First-principles data

Calculations on the complex formed by N at the O position and N at the O position in alpha-Al₂O₃ in R3̄c, No. 167 (charge -1, spin 1/2, about C1 symmetry, nucleus: Al with 5 O at 1.86 to 2.01 Å and 1 N at 1.87 Å, 1.87 Å from the atom with the most spin) with r2SCAN on HSE06 geometries yield a quadrupole coupling eQVzz/h of ²⁷Al of -7.59 MHz and a net spin on the atom (in its Voronoi cell) of 0.000 electrons.